Calculated properties

We ran r2SCAN shifted to the HSE06 gap on monoclinic Rb₂Ca₂UO₆ (space group C2/m) and found that its energy at which direct absorption first reaches 1 per micrometre is 4.95 eV, its calculated absorption onset relative to the band gap is 0.74 eV, its energy at which direct absorption first reaches 10 per micrometre is 5.22 eV, its α_dir(589 nm) is 0.00 per μm and its limiting efficiency of a 0.5-micrometre-thick solar cell based on the direct absorption spectrum is 0.0 %. We ran r2SCAN shifted to the HSE06 gap on triclinic La₂As₄O₉ (space group P1̄) and found that its energy at which direct absorption first reaches 1 per micrometre is 4.76 eV, its calculated absorption onset relative to the band gap is 0.10 eV, its energy at which direct absorption first reaches 10 per micrometre is 5.21 eV, its α_dir(589 nm) is 0.00 per μm and its limiting efficiency of a 0.5-micrometre-thick solar cell based on the direct absorption spectrum is 0.0 %.